Compound & Symmetry & Case & Method & Remark & Result \\
\hline
Ba$_2$LuPO$_6$ & Fm$\bar{3}$m & - & r2SCAN-L & - & calculated smallest direct gap 4.638 eV \\
Ga2Sc2AlN5 & R3m & at 12 GPa & r²SCAN & - & ε(0) 34.7 \\
Ti2CAs & P63/mmc & - & SevenNet-0 (machine-learned potential) & - & Voigt–Reuss–Hill shear modulus 61.36 GPa; isotropic Young's modulus in the Voigt–Reuss–Hill (VRH) scheme 163.3 GPa; elastic modulus C$_{11}$ 209.6 GPa; elastic modulus C$_{12}$ 111.9 GPa; elastic modulus C$_{13}$ 145.8 GPa; elastic modulus C$_{33}$ 235.9 GPa \\
alpha-MoB & - & under +2.25% shear between [110] and [001] & optB86b-vdW & - & electronic density of states near the Fermi level (within about 0.2 eV) 0.343 states/eV per atom; energy relative to the unstrained structure 3.498 meV atom⁻¹; τ 4.832 GPa \\
Y$_2$LuF$_3$Br$_6$ & C2/m & - & r2SCAN+rVV10 & - & hole conductivity effective mass (directional harmonic mean) 1.739 m0; ΔH$_{mix}$ relative to YFBr$_2$ (Immm) and LuFBr$_2$ (Immm) 0.136 meV atom⁻¹ \\
NaCaLaF$_6$ & P3 & (0001) biaxial strain, ε = -1% & r²SCAN & without LO-TO splitting & highest optical phonon frequency at Γ 412 cm^-1 \\
Cu$_3$Ni & Pm$\bar{3}$m & - & GGA-PBEsol & - & elastic modulus C$_{44}$ 98.33 GPa; polycrystalline Poisson's ratio ν (Hill average) 0.352; speed of sound (longitudinal, polycrystalline) 5.355 km/s; aggregate shear-wave velocity V$_S$ 2.559 km/s; Debye temperature from elastic constants 385.3 K \\
AgAu$_4$Sn & F$\bar{4}$3m & - & HSE & - & electronic density of states near the Fermi level (within about 0.4 eV) 0.406 states/eV per atom; maximum zone-centre vibrational frequency of the computational cell 214.2 cm^-1 \\